gaseous Ru(allyl)2(cod), name: bis(allyl)(1,5-cyclooctadiene)ruthenium
functional: G0W0@ωB97X-D3(BJ)//ωB97X-D3(BJ)
remark: not checked against measurements
negative of the energy of occupied level 31 relative to vacuum, counted from the highest, degenerate levels grouped: 24.7 eV
negative of the energy of occupied level 32 relative to vacuum, counted from the highest, degenerate levels grouped: 25.7 eV